First-principles data

At the DFT (PBEsol) level, monoclinic KAs2 (C2/m) (remark: without LO-TO splitting) shows a highest-frequency Γ mode without LO–TO splitting of 277 cm⁻¹. At the MEAM (force field) level, orthorhombic CoNi3 (Imm2) (remark: without LO-TO splitting) shows a highest-frequency Γ mode without LO–TO splitting of 311 cm⁻¹. At the PET-OMat-S (machine-learned potential) level, tetragonal V3W2Al (P4/mmm) (remark: without LO-TO splitting) shows a highest-frequency Γ mode without LO–TO splitting of 333 cm⁻¹. According to DFT (PBEsol), tetragonal CaPtCuGa2 (P4/nmm) (remark: without LO-TO splitting) has a highest-frequency Γ mode without LO–TO splitting of 226 cm⁻¹. At the SevenNet-l3i5 (machine-learned potential) level, Ca2Au6Sb (P-3m1) (remark: without LO-TO splitting) shows a highest-frequency Γ mode without LO–TO splitting of 153 cm⁻¹. At the DFT (PBEsol) level, tetragonal Rh3PtAl4 (P4/mmm) (remark: without LO-TO splitting) shows a highest-frequency Γ mode without LO–TO splitting of 398 cm⁻¹. According to DFT (PBEsol), tetragonal TiRh2Al (I4/mmm) (remark: without LO-TO splitting) has a highest-frequency Γ mode without LO–TO splitting of 329 cm⁻¹. At the SevenNet-l3i5 (machine-learned potential) level, monoclinic BiAsTe3 (P21/m) (remark: without LO-TO splitting) shows a highest-frequency Γ mode without LO–TO splitting of 168 cm⁻¹.